Simulation summary

Crystal & Space group & Theory & ΔE_f [eV per atom] \\
\hline
Cl8 Cs1 H2 Re1 & P-1 & r2SCAN+rVV10 & -1.1 \\
Ce5 F1 N4 & C2/m & r²SCAN & -2.0 \\
Co1 Gd3 Ni1 & C2/m & r²SCAN & -0.1 \\
Hf10Ga6C & P-31m & r²SCAN & -0.6 \\